Computed values

## K3CrO4 (C2)
r2SCAN+U results
ΔH_f: -1.9 eV per atom